First-principles data

Crystal	Case	Theory	Remark	Chemical shift ΔEb of the iodine 3d5/2 binding energy relative to iodine bonded to hydrogen in HI vapour [eV]
hydroxylated α-Al2O3(0001) surface with 15.3 bridging OH groups per nm²	I atom (no bond to the surface; accepting 3 H bonds from O) of reacted HI (split into I (with no bond to the surface) and H (on O)), adsorption density 0.73 nm⁻²	PBEsol ΔSCF on r²SCAN+rVV10 geometries	not checked against measurements; other products may be lower	-4.79